First-principles data

Task: estimate the r2SCAN+rVV10//rev-vdW-DF2 result for Al(C2H5)Cl2 on the Al-terminated (110) surface of Al3Ti (remark: the same calculation in rev-vdW-DF2 missed its lab check).
Answer: energy of adsorption (negative = exothermic) -1.93 eV and E_form using solid Al and CH4, HCl and H2 gases as references -2.59 eV

Q: What does ωB97M-V//r2SCAN+rVV10 give for hydroxylated rutile SnO2(110) with 4.7 terminal OH and 4.7 bridging OH per nm², with AlCl3 adsorbed (adsorbed without dissociation, 0.78/nm²) (remark: not checked against measurements; depends on the slab's thickness; counts from the monomer, though the vapour can be largely dimers; a bond of the surface opens)?
A: The adsorption energy, defined as E(adsorbate/surface) − E(surface) − E(free adsorbate) is -2.30 eV.

Task: estimate the HSE06-D3//r2SCAN+rVV10 result for I2 on α-cristobalite SiO2(101) with 4.9 single silanols per nm² (adsorbed without dissociation, 0.61/nm²) (remark: the same calculation in r2SCAN+rVV10 missed its lab check).
Answer: adsorption energy, defined as E(adsorbate/surface) − E(surface) − E(free adsorbate) -0.58 eV

Task: estimate the r2SCAN+rVV10//rev-vdW-DF2 result for Al(acac)(CH3)2* on Ni(111) (acac: acetylacetonate) (remark: the same calculation in rev-vdW-DF2 missed its lab check; some starts fell apart, so it may be short-lived).
Answer: energy of adsorption (negative = exothermic) -1.90 eV and E_form using solid Al and CH4, H2O and H2 gases as references 3.47 eV

Q: What does RPBE give for adsorbed SiH4 on the distorted bare c-TaN(100) surface (adsorbed without dissociation, 0.65/nm²) (remark: the same calculation in r2SCAN+rVV10 missed its lab check; distant slab atoms move, so it may depend on the cell's size; the thin slab distorts; the surface is metastable, as it has a lower form; at best metastable, as a reacted form is lower in r2SCAN+rVV10)?
A: The adsorption energy, defined as E(adsorbate/surface) − E(surface) − E(free adsorbate) is -0.26 eV.

Task: estimate the RPBE-D3//r2SCAN+rVV10 result for B2H6 adsorbate on hydroxylated hexagonal wurtzite ZnO(10-10) with surface densities of 3.0 nm⁻² terminal OH, 3.0 nm⁻² bridging OH and 3.0 nm⁻² H2O (adsorbed without dissociation, 0.75/nm²) (remark: not checked against measurements; at best metastable, as a reacted form is lower in r2SCAN+rVV10).
Answer: adsorption energy, defined as E(adsorbate/surface) − E(surface) − E(free adsorbate) -0.34 eV

Task: estimate the ωB97M-V//r2SCAN+rVV10 result for NH2 adsorbed on amorphous Si2N2O with 1.7 NH2, 3.4 OH and 3.4 NH per nm² (adsorbed without dissociation, 0.85/nm²) (remark: not checked against measurements; one small patch, and a learned potential made the glass; the surface is metastable, as it has a lower form; a bond of the surface opens).
Answer: adsorption energy, defined as E(adsorbate/surface) − E(surface) − E(free adsorbate) -1.36 eV

Task: estimate the HSE06-D3//r2SCAN+rVV10 result for Mo(NtBu)2(NMe2)2 adsorbed on hydroxylated anatase TiO2(001), with 4.7 terminal OH per nm² (coverage 0.39 per nm², intact) (remark: not checked against measurements; the real surface's reconstruction is left out).
Answer: adsorption energy, defined as E(adsorbate/surface) − E(surface) − E(free adsorbate) -1.93 eV